DFT results

1. wurtzite AlN [P6$_{3}$mc, no. 186], substitutional sodium impurity at the aluminum site (Na$_{\mathrm{Al}}$), in the q = -2 charge state: PBEsol (partly with r²SCAN force constants) + T-matrix (remark: not checked against measurements; the defect's scattering is probably a little low; a charged defect's resonance can depend on the cell's size) lowest resonant phonon-scattering frequency, sharp or broad, from the scattering phase shifts 5.0 THz
2. 4H-SiC [P6$_{3}$mc, no. 186], substitutional molybdenum impurity at the silicon site (Mo$_{\mathrm{Si}}$), neutral defect at the silicon k site in 4H, 2 unpaired spins: PBEsol (partly with r²SCAN force constants) + T-matrix (remark: not checked against measurements; leaves out scattering by the defect's spin or reorientation; from a small supercell, whose images affect the defect strongly) lowest resonant phonon-scattering frequency, sharp or broad, from the scattering phase shifts 3.2 THz
3. wurtzite BeO [P63mc], Ga on Be's site, charge +1: HSE06 (partly with r²SCAN force constants) + T-matrix (remark: not checked against measurements; the defect's scattering is probably a little low; a charged defect's resonance can depend on the cell's size) lowest resonant phonon-scattering frequency, sharp or broad, from the scattering phase shifts 5.2 THz
4. bixbyite In$_{2}$O$_{3}$, substitutional antimony impurity at the indium site (Sb$_{\mathrm{In}}$), In(S$_{6}$) site, q = +2: HSE06 (partly with r²SCAN force constants) + T-matrix (remark: not checked against measurements; the defect's scattering is probably a little low; a charged defect's resonance can depend on the cell's size) lowest resonant phonon-scattering frequency, sharp or broad, from the scattering phase shifts 3.8 THz